DFT results

cubic SrZrO3(110) on an AlAs(110) substrate was studied in r2SCAN+rVV10 with HSE06 band edges, where its valence band offset of SrZrO3 with respect to AlAs equals -2.92 eV and its conduction band offset of SrZrO3 with respect to AlAs equals -0.05 eV.